Computed values

| crystal | case | functional | Si-Ge WBO (bond to leaving group) | charge of the central Si in Knizia's intrinsic atomic orbital scheme [e] | IAO atomic charge on the departing Ge atom [e] | WBI(Si–F, forming) |
|---|---|---|---|---|---|---|
| transition state of the first step in aqueous-phase Si-Ge cleavage of the SiGe model compound Si(GeH3)(OH)2-GeH3 by F⁻ | 6 further explicit waters, etchant at 1 mol/L, associative path; at this point: Si-F forms | ωB97M-V/SMD//B3LYP-D4 | 0.90 | 1.19 | 0.16 | 0.20 |